trigonal LiInMo3O8 (P3m1), Mg incorporated on the Li sublattice (Mg_Li), optimal growth conditions for forming the defect
functional: r²SCAN with HSE06 band edges
remark: further charges may be stable
E_form (EF at midgap): 0.16 eV